At the MACE-MPA-0 (machine-learned potential) level, WO3 (Pm-3m, #221) (uniaxial strain ∥ [110]: -3%, transverse dimensions constant) shows a minimum optical phonon frequency ω_min at the Γ point (imaginary modes negative) of -128.1 1/cm. According to SevenNet-0 (machine-learned potential), Ga6AsN5 (P31m, #157) has a minimum optical phonon frequency ω_min at the Γ point (imaginary modes negative) of 94.29 1/cm. At the SevenNet-0 (machine-learned potential) level, CuCoW2 (P4/mmm, #123) shows a minimum optical phonon frequency ω_min at the Γ point (imaginary modes negative) of -67.16 1/cm. At the PBE level, AlGaAsSb (R3m, #160) (biaxially strained by +1.6% in the (0001) plane, cell otherwise fixed) shows a minimum optical phonon frequency ω_min at the Γ point (imaginary modes negative) of 57.13 1/cm.